Computed values

Within r2SCAN, YOsGeSi (P2_1/m) is found to have an average net Bader charge per Y atom of 1.72 e, an average net Bader charge per Os atom of -1.96 e, an average net Bader charge per Ge atom of -0.75 e and an average net Bader charge per Si atom of 1.00 e.
Y3Te2Se (C2/m) was studied in r²SCAN+rVV10, where its average Bader volume of Y equals 17.0 Å^3, its average Bader volume of Te equals 40.0 Å^3 and its average Bader volume of Se equals 32.1 Å^3.